Computed values

compound & symmetry & theory & result \\
\hline
CdF$_{4}$H$_{10}$Ni$_{12}$O$_{16}$ & No. 12 & r²SCAN+U & formation energy -1.4 eV per atom \\
Al$_{17}$H$_{3}$P$_{18}$ (10-10) & No. 160 & r²SCAN & surface energy 0.8 J/m² \\
B$_{10}$F$_{2}$Li$_{5}$V$_{4}$ & No. 166 & r²SCAN & density 3.26 g/cm³; energy above competing phases 27 meV/atom; cohesive energy 5.37 eV/atom; states at Fermi level 0.26 per eV per atom \\
N$_{2}$PtRe (20-21) & No. 194 & PBEsol & surface energy 2.7 J/m² \\